Computed values

[r²SCAN] Ni₂CuAl₅ (space group R3m, #160), (112̄0) surface, d_slab = 4.2 Å: specific surface energy = 1.5 J/m2
[GGA-PBEsol] HfZr₃N₄ (space group P4/mmm, #123), (110) surface, d_slab = 6.8 Å: specific surface energy = 1.6 J/m2